Simulation summary

Q: What does r2SCAN give for the (1-10) face of Gd3AuO6 in P-1, triclinic?
A: The specific surface energy is 0.86 J/m2.